compound; case; theory; remark; result
Ru substituting for one Rh atom at a depth of 3.7 Å in Rh(100); -; r2SCAN+rVV10 on rescaled rev-vdW-DF2 geometries; the same calculation in rev-vdW-DF2 missed its lab check on pure metals; energy to replace one rhodium atom with ruthenium using the elemental solids as reservoirs 0.07 eV
Sb in place of one Sc atom 4.9 Å below the Al/Sc-terminated Al3Sc(111) surface; -; BEEF-vdW on rescaled rev-vdW-DF2 geometries; the same calculation in rev-vdW-DF2 missed its lab check on pure metals; E_form(Sb_Sc) with respect to SbH₃(g) − 3/2 H₂(g) and solid Sc 2.47 eV
Cl_Ta in TaSi₂(101̄2) (Si-terminated, site depth 3.3 Å); Cl displaced from the lattice site after relaxation; RPBE on rescaled rev-vdW-DF2 geometries; "the same calculation in rev-vdW-DF2 missed its lab check on pure metals; a host atom moved far off its site; metastable, as a structure with a displaced host atom lies over 1 eV lower"; "energy to replace one tantalum atom with chlorine, referred to gaseous HCl less half a molecule of H₂ and to solid tantalum 5.66 eV; solute segregation energy (zero at the corresponding site 4.2 Å deep, negative where this site is more stable) -0.37 eV"
Ag substituting for one Si atom at a depth of 1.9 Å in Si-terminated PtSi(011); lattice parameters b < a < c; RPBE on rescaled rev-vdW-DF2 geometries; the same calculation in rev-vdW-DF2 missed its lab check on pure metals; "energy to replace one silicon atom with silver using the elemental solids as reservoirs 1.62 eV; solute segregation energy (zero at the corresponding site 5.1 Å deep, negative where this site is more stable) 0.41 eV"
Ni/Si-terminated NiSi(111) with one Ni atom 0.3 Å below the surface replaced by Mo; c > a > b cell setting, Mo does not stay on the site when relaxed; rev-vdW-DF2; this method missed its lab check on pure metals; "E_f(Mo_Ni) vs. solid Mo and FM bulk Ni 1.37 eV; solute segregation energy (zero at the corresponding site 4.0 Å deep, negative where this site is more stable) -0.05 eV"
single B-for-Ru substitution in the terminating Al/Ru plane of RuAl(110); B displaced from the lattice site after relaxation; BEEF-vdW on rescaled rev-vdW-DF2 geometries; the same calculation in rev-vdW-DF2 missed its lab check on pure metals; "E_form(B_Ru) with respect to BH₃(g) − 3/2 H₂(g) and solid Ru 0.09 eV; solute segregation energy (zero at the corresponding site 4.2 Å deep, negative where this site is more stable) -1.34 eV"
Ga substituting for one Si atom at a depth of 4.1 Å in Si-terminated NbSi₂(101̄2); -; rev-vdW-DF2; this method missed its lab check on pure metals; E_form(Ga_Si) with respect to GaH₃(g) − 3/2 H₂(g) and solid Si -0.95 eV
Co/Si-terminated CoSi(100) with one Si atom 0.6 Å below the surface replaced by Sn; Sn displaced from the lattice site after relaxation; rev-vdW-DF2; "this method missed its lab check on pure metals; the clean slab may be magnetic"; Sn-for-Si substitution energy vs. α-Sn(s) and Si(s) 0.89 eV
substitutional N at the Mo site 0.1 Å below the Mo/Si-terminated (110) surface of tetragonal MoSi₂; N displaced from the lattice site after relaxation; BEEF-vdW on rescaled rev-vdW-DF2 geometries; "the same calculation in rev-vdW-DF2 missed its lab check on pure metals; metastable, as the impurity lies over 1 eV lower away from the site"; "E_form(N_Mo) with respect to NH₃(g) − 3/2 H₂(g) and solid Mo 2.33 eV; solute segregation energy (zero at the corresponding site 4.6 Å deep, negative where this site is more stable) -2.97 eV"
Sc substituting for one Ru atom at a depth of 2.1 Å in Ru(0001); -; rev-vdW-DF2; this method missed its lab check on pure metals; "energy to replace one ruthenium atom with scandium using the elemental solids as reservoirs -0.60 eV; solute segregation energy (zero at the corresponding site 4.2 Å deep, negative where this site is more stable) -0.40 eV"
Hf substituting for one Cu atom at a depth of 2.1 Å in Cu(111); -; BEEF-vdW on rescaled rev-vdW-DF2 geometries; the same calculation in rev-vdW-DF2 missed its lab check on pure metals; "energy to replace one copper atom with hafnium using the elemental solids as reservoirs 0.25 eV; solute segregation energy (zero at the corresponding site 4.1 Å deep, negative where this site is more stable) -0.06 eV"
Ni in place of one Ti atom 4.0 Å below the Al-terminated Al3Ti(110) surface; -; r2SCAN+rVV10 on rescaled rev-vdW-DF2 geometries; the same calculation in rev-vdW-DF2 missed its lab check on pure metals; ΔE_subst with ferromagnetic Ni(s) as source and Ti(s) as sink 1.05 eV